First-principles data

With RPBE//r²SCAN+rVV10, we obtain for the etch reaction MgO(s) + 2 Hacac(g) → Mg(acac)2(g) + H2O(g) of solid MgO (Fm-3m) (remark: only r2SCAN+rVV10 has a lab check's verdict) a net reaction energy per atom removed of -0.28 eV.

Calculations on the reaction Al* + 3 F* + HI(g) → Al vacancy + AlF2I(g) + HF(g) at a top Al atom (originally bonded to 3 O and 3 F) on fluorinated α-Al2O3(0001), with 15.3 F per nm² (1.37 nm² cell) with HSE06-D3(BJ)//r²SCAN+rVV10 (remark: r2SCAN+rVV10 missed its lab check on which materials etch) yield a net reaction energy per atom removed of 4.82 eV.